DFT results

hydroxylated (0001) surface of α-Al2O3 with a bridging OH density of 15.3 nm⁻², reaction O-SiMe3* + [AlMe2(OiPr)]2 → O-Al2Me3(OiPr)2* + SiMe4 (inhibitor's displacement; following O-H* + SiMe3(NMe2) → O-SiMe3* + HNMe2; the grafted Si is bonded to one O of the surface), 1.37 nm² cell
functional: HSE06-D3(BJ)//r2SCAN+rVV10
remark: not checked against measurements
binding energy before reaction (negative if bound): -1.15 eV
reaction energy from separated reactants to separated products: -1.03 eV
energy of the separated products relative to the separated reactants, at the best site found: -1.50 eV
reaction energy excluding product desorption (separated reactants to adsorbed products): -1.62 eV
desorption energy of the volatile product: 0.59 eV